Calculated properties

| Compound | Space group | Theory | Result |
|---|---|---|---|
| GeSb4Se7 | #164 | HSE06 with spin-orbit coupling | HSE06 energy gap without minus with spin-orbit interaction 0.15 eV; HSE06 band gap without SOC 0.15 eV |
| Mo3InTe3 | #176 | HSE06 with spin-orbit coupling | HSE06 energy gap without minus with spin-orbit interaction 0.00 eV |
| Cu3BaS3 | #223 | HSE06 with spin-orbit coupling | HSE06 energy gap without minus with spin-orbit interaction 0.00 eV |
| Li3YBi2 | P-3m1 | HSE06 with spin-orbit coupling | HSE06 energy gap without minus with spin-orbit interaction 0.00 eV; HSE06 band gap without SOC 0.00 eV |
| Bi2Ca3O | #63 | HSE06 with spin-orbit coupling | HSE06 energy gap without minus with spin-orbit interaction 0.00 eV |